First-principles data

Q: What does r²SCAN give for Na₄Cl₃F (No. 221) (remark: doubtful: it includes the strain energy of another functional's geometry)?
A: The ΔH_mix relative to NaF (Fm3̄m) and NaCl (Fm3̄m) is 90.44 meV atom⁻¹.